{"formula": "Sn3Ge5S4Se4", "case": "two-dimensional structure, +3% in-plane biaxial strain", "xc": "LDA+SOC", "calculated minimum direct band gap [eV]": 0.947}